amorphous Ga-Zn-O with Ga:Zn = 2:1, O atom (bonded to 3 Ga; 2.76 Å from the defect) at an O vacancy holding two H (charge +2; as one H on metal and a hydroxyl; the missing O was bonded to 2 Ga and 2 Zn; nearest metals Ga at 1.7 Å, Ga at 2.3 Å, Zn at 2.4 Å, Zn at 2.5 Å and Ga at 3.5 Å) by HSE06 on r2SCAN geometries (remark: such values missed their lab check; a learned potential made the glass) → NQCC C_Q for ¹⁷O 2.66 MHz
amorphous indium gallium zinc oxide with an atomic ratio of In:Ga:Zn = 1:1:2, O atom (bonded to 1 In and 3 Zn; 3.78 Å from the defect) at an O vacancy holding one H (charge -1; as H on metal; the missing O was bonded to 1 In and 3 Zn; nearest metals Zn at 1.7 Å, In at 1.8 Å, Zn at 2.2 Å, Zn at 2.5 Å and Zn at 3.5 Å) by LAK on r2SCAN geometries (remark: such values missed their lab check; a learned potential made the glass; it may ionize in a larger cell; metals trap two of the electrons, and in HSE06 such forms are almost never as stable as charge +1) → NQCC C_Q for ¹⁷O 2.89 MHz
amorphous In-Zn-O with In:Zn = 5:1, O atom (bonded to 4 In at 2.12 to 2.38 Å), pristine structure from quench run 6 by HSE06 on r2SCAN geometries (remark: such values missed their lab check; a learned potential made the glass) → NQCC C_Q for ¹⁷O -2.21 MHz
amorphous indium gallium zinc oxide with an atomic ratio of In:Ga:Zn = 1:2:1, O atom (bonded to 1 In and 2 Ga at 1.81 to 2.13 Å), pristine structure from quench run 7 by HSE06 on r2SCAN geometries (remark: such values missed their lab check; a learned potential made the glass) → NQCC C_Q for ¹⁷O 6.05 MHz
amorphous indium gallium zinc oxide with an atomic ratio of In:Ga:Zn = 1:3:6, O atom (bonded to 1 In, 1 Ga and 1 Zn; 3.06 Å from the defect) at an O vacancy holding one H (charge +1; as H on metal; the missing O was bonded to 1 Ga and 3 Zn; nearest metals Zn at 1.7 Å, Zn at 2.1 Å, Ga at 2.7 Å, Zn at 2.7 Å and Ga at 3.5 Å) by HSE06 on r2SCAN geometries (remark: such values missed their lab check; a learned potential made the glass) → NQCC C_Q for ¹⁷O 4.65 MHz
amorphous Ga2O3, O atom (bonded to 3 Ga; 2.55 Å from the defect) (the higher in coupling of 2 such) at an O vacancy holding one H (charge +1; as H on metal; the missing O was bonded to 3 Ga; nearest metals Ga at 1.9 Å, Ga at 2.1 Å, Ga at 2.1 Å, Ga at 3.0 Å and Ga at 3.2 Å) by HSE06 on r2SCAN geometries (remark: such values missed their lab check; a learned potential made the glass; the sign means little, as η is near 1) → NQCC C_Q for ¹⁷O 5.39 MHz
amorphous indium gallium zinc oxide with an atomic ratio of In:Ga:Zn = 1:3:2, O atom (bonded to 2 Ga and 1 Zn; to 1 In, 2 Ga and 1 Zn without the defect; 3.66 Å from the defect) at an O vacancy holding one H (charge -1; as H on metal; the missing O was bonded to 2 In, 1 Ga and 1 Zn; nearest metals Ga at 2.1 Å, In at 2.2 Å, Zn at 2.2 Å, In at 2.4 Å and Zn at 3.2 Å) by HSE06 on r2SCAN geometries (remark: such values missed their lab check; a learned potential made the glass; it may ionize in a larger cell; metals trap two of the electrons, and in HSE06 such forms are almost never as stable as charge +1) → NQCC C_Q for ¹⁷O 4.63 MHz
amorphous indium gallium zinc oxide with an atomic ratio of In:Ga:Zn = 4:1:1, O atom (bonded to 4 In; 3.43 Å from the defect) at an O vacancy (charge +2; the missing O was bonded to 4 In; nearest metals In at 2.0 Å, In at 2.3 Å, In at 2.5 Å, In at 2.6 Å and In at 3.1 Å) by LAK on r2SCAN geometries (remark: such values missed their lab check; a learned potential made the glass; includes a lasting rearrangement of the glass) → NQCC C_Q for ¹⁷O -2.67 MHz
amorphous Ga-Zn oxide (Ga:Zn = 5:1), O atom (bonded to 2 Ga and 1 Zn; 2.78 Å from the defect) at an O vacancy with one H 3.9 Å away (charge -1; as H on metal; the missing O was bonded to 2 Ga and 2 Zn; the metals nearest to the vacant site are Ga at 1.4 Å, Ga at 1.7 Å, Ga at 2.1 Å, Ga at 3.0 Å and Ga at 3.6 Å) by r2SCAN meta-GGA (remark: such values missed their lab check; a learned potential made the glass; metals trap two of the electrons) → NQCC C_Q for ¹⁷O 4.01 MHz, η (EFG) 0.46
amorphous In-Ga oxide (In:Ga = 1:2), O atom (bonded to 1 In and 2 Ga at 1.82 to 2.12 Å), defect-free, quenched sample 8 by HSE06 on r2SCAN geometries (remark: such values missed their lab check; a learned potential made the glass) → NQCC C_Q for ¹⁷O 5.31 MHz
amorphous indium gallium zinc oxide with an atomic ratio of In:Ga:Zn = 3:2:1, O atom (bonded to 2 In and 2 Zn at 1.98 to 2.15 Å), pristine structure from quench run 5 by r2SCAN meta-GGA (remark: such values missed their lab check; a learned potential made the glass) → NQCC C_Q for ¹⁷O -1.81 MHz, η (EFG) 0.49
low-density a-InGaZnO₄ model with ρ = 5.53 g·cm⁻³, O atom (neighbours Ga at 1.84 Å (which has 4 O), Zn at 2.04 Å (5 O), In at 2.15 Å (5 O), In at 2.50 Å (5 O); 2.38 Å from the defect) at an O vacancy with one H 4.3 Å away (charge +1; as H on metal; the missing O was bonded to 3 Ga and 1 Zn; the metals nearest to the vacant site are Ga at 2.1 Å, Zn at 2.2 Å, Ga at 2.4 Å, Ga at 2.5 Å and Ga at 3.1 Å) by r2SCAN meta-GGA (remark: such values missed their lab check; a learned potential made the glass; the structure isn't a minimum in HSE06) → NQCC C_Q for ¹⁷O 3.63 MHz, η (EFG) 0.67
amorphous In-Ga-O with In:Ga = 3:1, O atom (bonded to 1 In and 2 Ga at 1.87 to 2.20 Å), pristine structure from quench run 5 by HSE06 on r2SCAN geometries (remark: such values missed their lab check; a learned potential made the glass) → NQCC C_Q for ¹⁷O 3.97 MHz
amorphous In-Ga-Zn oxide (In:Ga:Zn = 2:1:3), O atom (bonded to 4 Zn; 2.91 Å from the defect) at an O vacancy (charge 0; the missing O was bonded to 1 In, 1 Ga and 2 Zn; nearest metals Zn at 1.6 Å, Zn at 1.6 Å, In at 2.0 Å, Ga at 2.3 Å and Zn at 3.3 Å) by LAK on r2SCAN geometries (remark: such values missed their lab check; a learned potential made the glass) → NQCC C_Q for ¹⁷O -2.11 MHz
amorphous indium gallium zinc oxide with an atomic ratio of In:Ga:Zn = 2:1:2, O atom (bonded to 1 In, 1 Ga and 2 Zn; 3.55 Å from the defect) at interstitial H (charge +1; as a hydroxyl; nearest metals Zn at 2.5 Å, Ga at 2.5 Å, Zn at 2.5 Å, In at 2.7 Å and In at 2.7 Å) by HSE06 on r2SCAN geometries (remark: such values missed their lab check; a learned potential made the glass; includes a lasting rearrangement of the glass) → NQCC C_Q for ¹⁷O 2.48 MHz
amorphous indium gallium zinc oxide with an atomic ratio of In:Ga:Zn = 5:1:6, O atom (bonded to 3 In; 2.85 Å from the defect) at an O vacancy holding one H (charge +1; as H on metal; the missing O was bonded to 2 In and 2 Zn; nearest metals Zn at 1.7 Å, In at 2.0 Å, In at 2.6 Å, Zn at 2.8 Å and Zn at 3.0 Å) by LAK on r2SCAN geometries (remark: such values missed their lab check; a learned potential made the glass) → NQCC C_Q for ¹⁷O 4.23 MHz